Simulation summary

orthorhombic HfTaB2 [Amm2] | r²SCAN | 11 component of the elastic stiffness tensor in Voigt notation 520 GPa | 12 component of the elastic stiffness tensor in Voigt notation 137 GPa | 13 component of the elastic stiffness tensor in Voigt notation 138 GPa | 22 component of the elastic stiffness tensor in Voigt notation 471 GPa | 23 component of the elastic stiffness tensor in Voigt notation 138 GPa | 33 component of the elastic stiffness tensor in Voigt notation 399 GPa
orthorhombic Nb3Mo2Ir [Cmmm] | r²SCAN | width of the energy range where the principal components of Re ε differ in sign 0.00 eV | average interband ε₂ between 800 and 2500 nm 57
orthorhombic CuAu5 [Amm2] | r²SCAN | mean net atomic charge of Cu from Bader analysis 0.40 e | mean net atomic charge of Au from Bader analysis -0.08 e
Y2HfPt9 [P4/mmm] | r²SCAN | interband contribution to ε2 at 3 eV 24 | interband contribution to ε2 at 5 eV 11
tetragonal MnCo2GaC [P4/mmm] | r²SCAN | d ln μ/d ln V of the magnetic moment μ 1.84 | bulk modulus −V(∂P/∂V) 143 GPa
tetragonal Ni5Sn7 [I4mm] | r²SCAN | Ni–Sn nearest-neighbor distance 2.50 Å
orthorhombic BaYFeO4 [Pnma] | r²SCAN+U | b-axis hole effective mass 0.84 m₀ | hole effective mass along a 6.5 m₀ | hole effective mass along the c axis 18 m₀
monoclinic K2CrRh2S6 [C2/m] | r²SCAN | saturation magnetization 0.099 T | spin polarization at the Fermi level 74 %